First-principles data

Formula  Space group  System  Theory  Formation energy per atom [eV per atom]
SrInTa2O6  Fm-3m  -  r2SCAN  -2.75
trigonal bismuth oxysulfide  P-3m1  -  r²SCAN+D4  -1.05
hexagonal LaMoC2 (lanthanum molybdenum carbide)  P6_3/mmc  -  r2SCAN  -0.16
tetragonal Fe2Ta3SiC3  P4/mmm  -  r2SCAN  -0.48
Pb(OH)4  I41  -  r²SCAN+rVV10  -1.00
cubic intermetallic RbPtTl3  Pm-3m  -  r2SCAN  -0.09
Ta5NiGaP  Fmmm  no spin  r2SCAN  -0.47
tetragonal HfGeS  P4/nmm  -  r2SCAN  -1.18
monoclinic Tl4SiS4  Cc  -  PBE  -0.54
MgGa2Br4  Fd-3m  -  PBE  -0.91
orthorhombic KCuMnS2 (potassium copper manganese sulfide)  Cccm  -  PBE  -0.78
cubic Al2Cs2S3Br2  P-43m  -  PBE  -1.39
cubic Li2YGe (lithium yttrium germanide)  Fm-3m  -  r2SCAN  -0.38
trigonal NaCuSnSe2 (sodium copper tin selenide)  P3m1  -  HSE06  -0.60
CsOsTeO6  P4122  -  HSE06+D3  -1.23
Ag3SbS4  I-42m  -  r²SCAN+rVV10  -0.15
trigonal ordered Ba0.5Sr0.5AgAs  P-3m1  -  PBE  -0.81
rhombohedral RbPd4As2 (rubidium palladium arsenide)  R-3m  -  r2SCAN  -0.36
Ca3Cu2Be2P4  P-3m1  -  HSE06  -0.87
trigonal intermetallic MgIrSn3  P3_121  -  PBE  -0.24
monoclinic KCuFe2S4 (potassium copper iron sulfide)  P2  -  r2SCAN  -0.78
tetragonal ZnBiO2I  P4mm  -  r²SCAN+rVV10  -1.25
monoclinic indium zinc sulfide  C2/c  -  PBE  -0.60
EuSiF6  P-31c  -  r2SCAN  -3.71